RPBE on rescaled rev-vdW-DF2 geometries run on O at a subsurface interstitial site of the Si/Ti-terminated TiSi(210) surface, axes b < c < a, 1.0 O atoms/nm², most stable site up to 2.15 Å deep (remark: the same calculation in rev-vdW-DF2 missed its lab check on pure metals; a host atom moved far off its site) finished: absorption energy (O referenced to gas-phase H2O − H2, negative = exothermic) = 0.38 eV, ΔE vs. O(ads) = 1.60 eV
BEEF-vdW on rescaled rev-vdW-DF2 geometries run on C at a subsurface interstitial site of Ru(10-11), 1.5 C atoms/nm², most stable site up to 2.15 Å deep (remark: the same calculation in rev-vdW-DF2 missed its lab check on pure metals) finished: energy of absorption of carbon with respect to gaseous CH4 minus 2 H2 (negative when exothermic) = 2.24 eV, ΔE vs. C(ads) = 1.54 eV
r2SCAN+rVV10 on rescaled rev-vdW-DF2 geometries run on C absorbed interstitially just under the Sc-terminated ScSi(010) surface, axes c < a < b, 1.7 C atoms/nm², most stable site up to 2.15 Å deep (remark: the same calculation in rev-vdW-DF2 missed its lab check on pure metals; a host atom moved far off its site) finished: energy of absorption of carbon with respect to gaseous CH4 minus 2 H2 (negative when exothermic) = 2.12 eV, ΔE vs. C(ads) = -0.55 eV
rev-vdW-DF2 run on S at a subsurface interstitial site of the Al/Rh-terminated RhAl(110) surface, 1.3 S atoms/nm², most stable site 2.15 to 4.3 Å deep (remark: this method missed its lab check on pure metals; metastable, as a structure with a displaced host atom lies lower) finished: absorption energy (S referenced to gas-phase H2S − H2, negative = exothermic) = 4.54 eV, ΔE vs. S(ads) = 6.11 eV
RPBE on rescaled rev-vdW-DF2 geometries run on P absorbed interstitially just under the Si-terminated TaSi2(10-12) surface, 1.0 P atoms/nm², most stable site 2.15 to 4.3 Å deep (remark: the same calculation in rev-vdW-DF2 missed its lab check on pure metals; metastable, as a structure with a displaced host atom lies over 1 eV lower) finished: reaction energy ΔE for PH3(g) → absorbed P + 3/2 H2(g) (ΔE < 0 exothermic) = 4.02 eV, ΔE vs. P(ads) = 5.11 eV
r2SCAN+rVV10 on rescaled rev-vdW-DF2 geometries run on subsurface interstitial B under the Ir(100) surface, 1.7 B atoms/nm², most stable site up to 2.15 Å deep (remark: the same calculation in rev-vdW-DF2 missed its lab check on pure metals; the real surface reconstructs, unlike this one; a host atom moved far off its site) finished: reaction energy ΔE for BH3(g) → absorbed B + 3/2 H2(g) (ΔE < 0 exothermic) = -0.47 eV, ΔE vs. B(ads) = 2.17 eV
rev-vdW-DF2 run on F at a subsurface interstitial site of W(100), 1.2 F atoms/nm², most stable site 2.15 to 4.3 Å deep (remark: this method missed its lab check on pure metals) finished: F absorption energy relative to gas-phase HF − ½ H2 (negative = exothermic) = 5.39 eV, ΔE vs. F(ads) = 7.15 eV
RPBE on rescaled rev-vdW-DF2 geometries run on B in a subsurface interstitial site below the mixed Si–Ti terminated (131) face of C54-phase TiSi2, axes a < b < c, 1.4 B atoms/nm², most stable site 2.15 to 4.3 Å deep (remark: the same calculation in rev-vdW-DF2 missed its lab check on pure metals) finished: reaction energy ΔE for BH3(g) → absorbed B + 3/2 H2(g) (ΔE < 0 exothermic) = -0.28 eV, ΔE vs. B(ads) = 0.28 eV
rev-vdW-DF2 run on H at a subsurface interstitial site of the Al/Ru-terminated RuAl(110) surface, 1.3 H atoms/nm², most stable site up to 2.15 Å deep (remark: this method missed its lab check on pure metals) finished: hydrogen absorption energy E_abs referenced to gas-phase 1/2 H2 (negative values are exothermic) = 0.34 eV, ΔE vs. H(ads) = 1.01 eV
rev-vdW-DF2 run on P absorbed interstitially just under the Si-terminated NbSi2(10-12) surface, 1.0 P atoms/nm², most stable site up to 2.15 Å deep (remark: this method missed its lab check on pure metals; a host atom moved far off its site; metastable, as a structure with a displaced host atom lies over 1 eV lower) finished: reaction energy ΔE for PH3(g) → absorbed P + 3/2 H2(g) (ΔE < 0 exothermic) = 2.07 eV, ΔE vs. P(ads) = 3.55 eV
rev-vdW-DF2 run on S at a subsurface interstitial site of Ta(110), 1.6 S atoms/nm², most stable site 2.15 to 4.3 Å deep (remark: this method missed its lab check on pure metals) finished: absorption energy (S referenced to gas-phase H2S − H2, negative = exothermic) = -0.07 eV, ΔE vs. S(ads) = 3.39 eV
rev-vdW-DF2 run on F at a subsurface interstitial site of Rh(110), 1.6 F atoms/nm², most stable site 2.15 to 4.3 Å deep (remark: this method missed its lab check on pure metals) finished: F absorption energy relative to gas-phase HF − ½ H2 (negative = exothermic) = 5.29 eV, ΔE vs. F(ads) = 5.55 eV
RPBE on rescaled rev-vdW-DF2 geometries run on F absorbed interstitially just under the Al-terminated Al3Ti(110) surface, 1.4 F atoms/nm², most stable site up to 2.15 Å deep (remark: the same calculation in rev-vdW-DF2 missed its lab check on pure metals) finished: F absorption energy relative to gas-phase HF − ½ H2 (negative = exothermic) = 0.90 eV, ΔE vs. F(ads) = 2.15 eV
r2SCAN+rVV10 on rescaled rev-vdW-DF2 geometries run on Si at a subsurface interstitial site of Cu(100), 1.7 Si atoms/nm², most stable site 2.15 to 4.3 Å deep (remark: the same calculation in rev-vdW-DF2 missed its lab check on pure metals; metastable, as a structure with a displaced host atom lies over 1 eV lower) finished: absorption energy (Si taken from solid Si, negative if exothermic) = 2.78 eV, ΔE vs. Si(ads) = 2.83 eV